compound & case & functional & result \\
\hline
bare Mo(110) & reaction Mo(cht)(CO)3 → Mo(cht)(CO)2* + CO* (Mo(cht)(CO)3 = tricarbonyl(cycloheptatriene)molybdenum), 1.12 nm² cell & r2SCAN+rVV10 & Bader charge of the reacting C atom at the transition state -0.21 e \\
bare (0001) face of ruthenium & reaction Ru(EtCp)(NC4H4) → C11H12NRu* + H* (by C-H scission; Ru(EtCp)(NC4H4) = (ethylcyclopentadienyl)(pyrrolyl)ruthenium) at a full inhibitor layer of acetic acid (bound by AcOH → C2H3O2* + ½ H2; 7.6 per nm²), less one molecule per cell,, 1.57 nm² cell & r2SCAN+rVV10 & Bader charge of the reacting C atom at the transition state 0.15 e; Bader charge of the reacting H atom at the transition state 0.01 e \\